- Al₂NP(100) surface (space group P-4m2), 16.0 Å film: r²SCAN mean nearest-neighbor separation 2.049 angstrom, extent of the slab's atomic coordinates along the surface normal 14.88 angstrom, shortest nearest-neighbor distance 1.870 angstrom
- Ag₃In (space group P-6m2), Au dopant on an Ag site (next to 9 Ag and 3 In), 3.7% Au: PBE a-axis lattice constant 3.077 angstrom, c 9.478 angstrom, average distance from the dopant site to its 12 nearest neighbors 3.017 angstrom, per-atom volume change ΔV/V_0 -0.269 %
- In5PAs4 (space group I-4): PET-OMat-S (machine-learned potential) E_f -0.23 eV atom⁻¹
- SiO₂ (space group P1), neutral vacancy on the O sublattice (site 4 of 8), 24-atom cell: PBEsol calculated widest band gap in the vicinity of the Fermi level 4.792 eV, calculated HOMO-LUMO energy gap ΔE_HL 4.792 eV [experimental value: undoped SiO2 (phase not stated): band gap = 9.0 eV (indirect)]
- hexagonal diamond Si (space group P63/mmc), (11-20) surface, 3.8 Å film, hydrogen-capped: r²SCAN electron affinity (EA) 2.42 eV
- VTaC2 (space group R-3m), W substituting for Ta, 1 in 7: AM05 average DOS within approximately ±0.4 eV of the Fermi level 0.420 states/eV per atom
- MoReS₄ (space group Pm), isolated sheet, 2 layers: PBE+D3(BJ) E_vac − E_F 4.45 eV
- Ga₂BiSe₄ (space group P4/nnc), neutral Cu interstitial, 28-atom cell: LDA calculated widest band gap in the vicinity of the Fermi level 0.788 eV, calculated HOMO-LUMO energy gap ΔE_HL 0.000 eV
- Bi2Sb2Se3Te3 (space group C2/m): MACE-MPA-0+D3(BJ) (machine-learned potential) E_f -0.28 eV atom⁻¹
- rhombohedral CsGeBr₃ (space group R3m): optB88-vdW calculated widest band gap in the vicinity of the Fermi level 0.657 eV, calculated HOMO-LUMO energy gap ΔE_HL 0.657 eV
- oP10-FeB₄(001) surface, 7.5 Å film: PBE (remark: doubtful) surface energy γ 2.52 J/m2
- SiC (space group R-3m), As dopant on a Si site, 1 in 14: PET-MAD-S 1.6 (machine-learned potential) substitutional energy 1.33 eV
- B₄N₃P(010) surface (space group Cm), 6.8 Å film: PBE calculated VBM–CBM gap 1.21 eV
- Ga₂NAs (space group P-4m2), neutral Ga on the As site, 32-atom cell, from the pure elements: LDA (remark: doubtful: it includes the strain energy of another functional's geometry) defect formation energy 1.20 eV
- Cu₃In₂GaS₃Se₃ (space group P31m): PBEsol E_f -0.39 eV atom⁻¹
- alpha-quartz GeO₂(0001) surface, 5.7 Å film: PBE0@PBE calculated VBM–CBM gap 4.74 eV [experimental value: bulk GeO2 (hexagonal, quartz type, P3121): band gap = 6.6 eV]
- MnSe, (001) thin film, about 8 Å thick, with Zn for the outermost Mn: LDA net magnetic moment μ 0.69 μB per atom
- TeS₃ (space group Im-3m), P dopant on a Te site, 1 in 8: AM05 average DOS within approximately ±0.4 eV of the Fermi level 0.552 states/eV per atom
- Pb₆S₃Se₂Te(100) surface (space group C2/m), 19.2 Å film: PBE calculated direct gap E_g,dir 0.250 eV
- gamma-Y₂Si₂O₇(010) surface, 10.8 Å film: r²SCAN electron affinity (EA) 1.92 eV
- cuprite-type Ag₂O(111) surface, 10.9 Å film: LDA (remark: doubtful: it includes the strain energy of another functional's geometry) surface energy γ 0.74 J/m2
- wurtzite-derived ZnSiN₂(100) surface, 7.9 Å film: LDA ionization potential (IP) 5.68 eV
- B20 PtAl, Ga dopant on an Al site, 25% Ga: r²SCAN (remark: doubtful) average DOS within approximately ±0.4 eV of the Fermi level 0.171 states/eV per atom
- hcp Co (space group P63/mmc): PBEsol a-axis lattice constant 2.455 angstrom, c 3.960 angstrom [experimental value: a = 2.507, c = 4.072 Å (hcp, 298 K)]